Simulation summary

| Formula | Space group | Theory | Bulk modulus K [GPa] |
|---|---|---|---|
| orthorhombic PdCu₇ intermetallic | Pmm2 | PET-OMAD-S (machine-learned potential) | 159 |